Simulation summary

Zr3Fe7B2 (space group R-3m) by DFT (r2SCAN) -> mean Zr Bader volume 14.0 Å3, mean Fe Bader volume 13.3 Å3, mean B Bader volume 9.9 Å3
C4H20N4O6P2Zn (space group P21/c) by r²SCAN+rVV10 -> mean N Bader volume 12.5 Å3, mean H Bader volume 4.0 Å3, mean Zn Bader volume 9.4 Å3, mean C Bader volume 9.8 Å3, mean P Bader volume 4.2 Å3, mean O Bader volume 17.8 Å3
CsScGe2Br8 (space group P-3, No. 147) by r²SCAN+rVV10 -> mean Cs Bader volume 39.0 Å3, mean Sc Bader volume 10.3 Å3, mean Ge Bader volume 20.6 Å3, mean Br Bader volume 36.9 Å3
Y4Ge3 (space group I-43d, No. 220) by DFT (r2SCAN) -> mean Y Bader volume 17.1 Å3, mean Ge Bader volume 34.9 Å3
Pb3(SeO3)2I2 (space group C2/c, No. 15) by DFT (r2SCAN) -> mean Pb Bader volume 23.0 Å3, mean Se Bader volume 17.5 Å3, mean I Bader volume 45.8 Å3, mean O Bader volume 15.0 Å3
Ca5LaTl6 (space group Cmmm) by DFT (r2SCAN) -> mean Ca Bader volume 15.7 Å3, mean La Bader volume 26.1 Å3, mean Tl Bader volume 40.9 Å3
TiNbCAs (space group P-6m2, No. 187) by DFT (r2SCAN) -> mean Ti Bader volume 8.9 Å3, mean Nb Bader volume 12.6 Å3, mean C Bader volume 12.9 Å3, mean As Bader volume 20.6 Å3
KEuSiS4 (space group P21/m, No. 11) by DFT (r2SCAN) -> mean K Bader volume 21.9 Å3, mean Eu Bader volume 18.3 Å3, mean Si Bader volume 5.4 Å3, mean S Bader volume 32.7 Å3
K2Th(AsO4)2 (space group P21/c, No. 14) by DFT (r2SCAN) -> mean K Bader volume 19.3 Å3, mean Th Bader volume 17.3 Å3, mean As Bader volume 7.7 Å3, mean O Bader volume 15.8 Å3
BiCoIrO6 (space group P42nm, No. 102) by r²SCAN+U -> mean Bi Bader volume 13.6 Å3, mean Co Bader volume 8.8 Å3, mean Ir Bader volume 11.2 Å3, mean O Bader volume 12.0 Å3
La2ScPt2 (space group P4/mbm, No. 127) by DFT (r2SCAN) -> mean La Bader volume 22.5 Å3, mean Sc Bader volume 18.9 Å3, mean Pt Bader volume 30.3 Å3
Rb3Ag2ZnF9 (space group P-3m1, No. 164) by DFT (r2SCAN) -> mean Rb Bader volume 23.7 Å3, mean Ag Bader volume 14.3 Å3, mean Zn Bader volume 8.2 Å3, mean F Bader volume 14.0 Å3
Ca8N4S (space group F-43m) by DFT (r2SCAN) -> mean Ca Bader volume 16.2 Å3, mean N Bader volume 24.2 Å3, mean S Bader volume 42.0 Å3
Sr4CuAu3 (space group Pmm2, No. 25) by DFT (r2SCAN) -> mean Sr Bader volume 21.8 Å3, mean Cu Bader volume 31.5 Å3, mean Au Bader volume 38.3 Å3
KNdW2O8 (space group C2/m, No. 12) by DFT (r2SCAN) -> mean K Bader volume 18.8 Å3, mean Nd Bader volume 16.1 Å3, mean W Bader volume 9.1 Å3, mean O Bader volume 14.3 Å3
Y2Co5Ni12 (space group R-3m) by DFT (r2SCAN) -> mean Y Bader volume 14.0 Å3, mean Co Bader volume 11.3 Å3, mean Ni Bader volume 12.6 Å3
Nb3Mn7FeIn (space group P3m1, No. 156) by DFT (r2SCAN) -> mean Nb Bader volume 15.8 Å3, mean Mn Bader volume 13.4 Å3, mean Fe Bader volume 13.6 Å3, mean In Bader volume 18.7 Å3
ZnMnS2 (space group P3m1, No. 156) by DFT (r2SCAN) -> mean Zn Bader volume 13.3 Å3, mean Mn Bader volume 13.7 Å3, mean S Bader volume 27.5 Å3
C4H14N16O2 (space group P-1) by r²SCAN+rVV10 -> mean C Bader volume 5.3 Å3, mean H Bader volume 2.8 Å3, mean O Bader volume 16.0 Å3, mean N Bader volume 13.2 Å3
BaW6O18 (space group P6mm, No. 183) by r²SCAN+U -> mean Ba Bader volume 29.1 Å3, mean W Bader volume 8.8 Å3, mean O Bader volume 14.4 Å3
Na2SrCeBr8 (space group P2/m, No. 10) by r²SCAN+rVV10 -> mean Na Bader volume 9.8 Å3, mean Sr Bader volume 19.8 Å3, mean Ce Bader volume 18.8 Å3, mean Br Bader volume 42.5 Å3
CuSeF (space group P2/m, No. 10) by DFT (r2SCAN) -> mean Cu Bader volume 10.8 Å3, mean Se Bader volume 22.8 Å3, mean F Bader volume 12.8 Å3
Sc2Ni15Cu2 (space group R-3m, No. 166) by DFT (r2SCAN) -> mean Sc Bader volume 10.7 Å3, mean Ni Bader volume 12.0 Å3, mean Cu Bader volume 11.6 Å3
Sc2PtSn2 (space group C2/m, No. 12) by DFT (r2SCAN) -> mean Sc Bader volume 12.5 Å3, mean Pt Bader volume 27.6 Å3, mean Sn Bader volume 27.8 Å3
KMgPO4 (space group P21/c) by DFT (r2SCAN) -> mean K Bader volume 20.7 Å3, mean Mg Bader volume 5.1 Å3, mean P Bader volume 2.8 Å3, mean O Bader volume 18.4 Å3
Sc3Ni8Ir (space group R3m, No. 160) by DFT (r2SCAN) -> mean Sc Bader volume 10.2 Å3, mean Ni Bader volume 13.1 Å3, mean Ir Bader volume 20.1 Å3
NaPd2PtSi2 (space group Imm2) by DFT (r2SCAN) -> mean Na Bader volume 9.1 Å3, mean Pd Bader volume 20.0 Å3, mean Pt Bader volume 23.7 Å3, mean Si Bader volume 12.7 Å3
Ca2Sb3 (space group Pnna, No. 52) by r²SCAN+rVV10 -> mean Ca Bader volume 15.1 Å3, mean Sb Bader volume 38.6 Å3
Mg3ZrNi8 (space group R3m, No. 160) by DFT (r2SCAN) -> mean Mg Bader volume 5.6 Å3, mean Zr Bader volume 14.1 Å3, mean Ni Bader volume 15.6 Å3
skutterudite LaPt4Ge12 by DFT (r2SCAN) -> mean La Bader volume 22.4 Å3, mean Pt Bader volume 22.1 Å3, mean Ge Bader volume 17.8 Å3
Ca2MgIr2Al (space group Ibam) by DFT (r2SCAN) -> mean Ca Bader volume 14.7 Å3, mean Mg Bader volume 6.0 Å3, mean Ir Bader volume 40.9 Å3, mean Al Bader volume 6.9 Å3
LaGeN2 (space group C2/c, No. 15) by DFT (r2SCAN) -> mean La Bader volume 20.7 Å3, mean Ge Bader volume 13.1 Å3, mean N Bader volume 15.2 Å3